We ran DFT (r2SCAN) on Sr2ZnMoO6 (I4/m) and found that its theoretical hydrostatic band-gap deformation potential (∂Eg/∂ ln V) is 2.03 eV and its pressure coefficient of the energy gap (dE_g/dp) is -13.6 meV per GPa.